Simulation summary

We ran DFT-PBEsol on CsCl-type cesium auride(110) surface in Pm$\bar{3}$m (12.4 Å thick film) and found that its electron affinity is 2.43 eV. When CsAu (Pm-3m) is measured, the electron affinity is 1.4 eV.
We ran DFT-PBEsol on a neutral Te-on-Cd antisite in wurtzite CdTe in P63mc (36-atom cell, Te-rich) (remark: doubtful: it includes the strain energy of another functional's geometry) and found that its formation energy is 1.48 eV.